HSE06 on r²SCAN geometries run on low-density amorphous structure of InGaZnO4 at 5.53 grams per cubic centimetre, Zn atom (bonded to 4 O; 2.93 Å from the defect) at an O vacancy holding two H (charge 0; as two H on metals; the missing O was bonded to 1 In and 2 Ga; nearest metals Ga at 1.6 Å, In at 2.2 Å, Ga at 2.5 Å, Zn at 2.9 Å and Ga at 3.6 Å) (remark: such values missed their lab check; a learned potential made the glass; the sign means little, as η is near 1) finished: ⁶⁷Zn quadrupolar coupling constant C_Q = 13.2 MHz